Computed values

compound; symmetry; theory; quadrupole coupling size (Au) [MHz]; highest NQR line (Au) [MHz]
Pd2AuGa4; C2/m; r2SCAN meta-GGA; 416; 218